Calculated properties

formula & space group & system & functional & remark & density of electronic states g(E) within roughly 0.4 eV on either side of the Fermi level [states/eV per atom] \\
\hline
Zr$_{6}$RhSb$_{2}$ & P31m, no. 157 & neutral vacancy on the Sb sublattice, 27-atom cell & r²SCAN+SOC & - & 0.900 \\
VRuCoSi$_{3}$ & R3m, no. 160 & Pd-on-Ru substitution, 1 in 4 & DFT (r2SCAN) & - & 0.571 \\
Sr$_{3}$Au$_{9}$Ag$_{2}$ & C2/m, no. 12 & Ni-on-Au substitution (8-fold site), 1 in 18 & WC & - & 0.346 \\
Sb$_{3}$Te$_{2}$ & R-3m, no. 166 & neutral vacancy on the Te sublattice, 65-atom cell & DFT (PBEsol) & - & 0.485 \\
InGa$_{4}$P$_{2}$Sb$_{3}$ & R3m, no. 160 & neutral vacancy on the Ga sublattice (site 1 of 4), 30-atom cell & BLYP & - & 0.261 \\
Sr$_{2}$Zn$_{3}$Ga$_{5}$ & P-4m2, no. 115 & - & r²SCAN+D3(BJ)-ATM & doubtful & 0.296 \\
V$_{3}$CrMn & C2/c, no. 15 & Cd-on-Mn substitution, 1 in 6 & hybrid DFT (HSE06) & - & 0.423 \\
Pd2ZnIn & P4/mmm & neutral Zn vacancy, 32-atom cell & hybrid DFT (HSE06) & - & 0.310 \\